Computed values

Compound, Symmetry, Functional, Heat of formation [eV/atom]
Cs2RuF6, Fm-3m, DFT-r2SCAN, -2.6